First-principles data

At the BLYP level, the L11 NiCu(11-20) surface [R-3m] (film 7.4 angstroms in thickness) shows a density of states N(E) averaged over approximately E_F ± 0.2 eV of 0.991 states/eV per atom, a spin polarization near the Fermi level of -60.96 % and a maximum site-projected spin moment of 0.549 μB.
According to PBE, the Al4 Cu1 Ru1(11-20) surface [R-3m] (film 4.1 angstroms in thickness) has a density of states N(E) averaged over approximately E_F ± 0.2 eV of 0.731 states/eV per atom.
According to LDA, a (010)-oriented slab of Ta1 W1 (slab thickness ca. 12 Å, Miller indices {110} in the underlying cubic lattice, Nb substitution at the outermost Ta positions) has a density of states N(E) averaged over approximately E_F ± 0.2 eV of 0.798 states/eV per atom.
At the LDA level, Mo1 O4 Si1 [Cmmm] shows a density of states N(E) averaged over approximately E_F ± 0.2 eV of 0.343 states/eV per atom.